First-principles data

[DFT (r2SCAN)] tetragonal HfO2 in P42/nmc with La at 3.12% and Sc at 3.12% of the cation sites and O vacancies at 1.56% of the O sites for charge neutrality, fully relaxed, single Hf30LaScO63 SQS (remark: not checked against measurements; the tetragonal cell is distorted, and is tetragonal only on average): mean optical permittivity = 4.70
[DFT (r2SCAN)] ZrO2 in the polar orthorhombic Pca2_1 structure with Al replacing 6.25% and Y replacing 6.25% of the cations, charge-balanced by vacancies on 3.12% of the O sites, fully relaxed, single Zr28Al2Y2O62 SQS (remark: not checked against measurements; a more distorted form of the stress-free polar phase is lower): mean optical permittivity = 4.80
[r²SCAN+rVV10] tetragonal (P42/nmc) HfO2 with Ga on 12.5% of the cation sites and Nb on 12.5% of the cation sites, stress-free, one quasi-random Hf24Ga4Nb4O64 cell (remark: not checked against measurements; the tetragonal cell is distorted, and is tetragonal only on average; the cell is held, and may deform if free): mean optical permittivity = 4.83
[DFT (PBEsol)] monoclinic (P21/c) Hf0.5Zr0.5O2 with Eu on 18.8% of the cation sites and compensating vacancies on 4.69% of the O sites, stress-free, one quasi-random Hf13Zr13Eu6O61 cell (remark: not checked against measurements): mean optical permittivity = 4.93
[DFT (LDA)] polar orthorhombic (Pca21) HfO2 with Ba on 3.12% of the cation sites and Nb on 6.25% of the cation sites, fully relaxed, single Hf29Nb2BaO64 SQS (remark: not checked against measurements): mean optical permittivity = 5.30
[DFT (r2SCAN)] polar Pca2₁ Hf0.5Zr0.5O2 containing Mn on 3.12% of cation sites together with compensating O-site vacancies on 1.56% of O sites, fully relaxed, single Zr16Hf15MnO63 SQS (remark: not checked against measurements): mean optical permittivity = 4.86
[hybrid DFT (HSE06)] tetragonal (P42/nmc) ZrO2 with V on 12.5% of the cation sites and compensating vacancies on 3.12% of the cation sites, stress-free, one quasi-random Zr27V4O64 cell (remark: not checked against measurements; the tetragonal cell is distorted, and is tetragonal only on average): mean optical permittivity = 4.75
[DFT (r2SCAN)] monoclinic (P21/c) Hf0.5Zr0.5O2 with Ga on 6.25% and Sc on 6.25% of cation sites and compensating vacancies on 3.12% of O sites, fully relaxed, single Hf14Zr14Ga2Sc2O62 SQS (remark: not checked against measurements): mean optical permittivity = 4.61
[hybrid DFT (HSE06)] monoclinic (P21/c) ZrO2 with La on 12.5% and Ti on 6.25% of cation sites and compensating vacancies on 3.12% of O sites, fully relaxed, single Zr26La4Ti2O62 SQS (remark: not checked against measurements): mean optical permittivity = 4.50
[DFT (LDA)] polar Pca2₁ Hf0.5Zr0.5O2 containing Mg on 6.25% of cation sites together with compensating O-site vacancies on 3.12% of O sites, fully relaxed, single Hf15Zr15Mg2O62 SQS (remark: not checked against measurements): mean optical permittivity = 5.16
[DFT (PBEsol)] Ga+Ta co-substituted Hf0.5Zr0.5O2 with the tetragonal P42/nmc structure (cation-site fractions: 12.5% Ga, 12.5% Ta), fully relaxed, single Hf12Zr12Ga4Ta4O64 SQS (remark: not checked against measurements; the tetragonal cell is distorted, and is tetragonal only on average; the cell is held, and may deform if free): mean optical permittivity = 5.34
[DFT (PBEsol)] tetragonal (P42/nmc) phase of HfO2 doped with La on 6.25% of cation sites, with 1.56% of the O sites vacant for charge compensation, in-plane lattice fixed to the polar phase's (111) plane at -1% biaxial strain, most stable orientation of this phase, one Hf30La2O63 special quasirandom structure (remark: not checked against measurements; the tetragonal cell is distorted, and is tetragonal only on average): mean optical permittivity = 5.13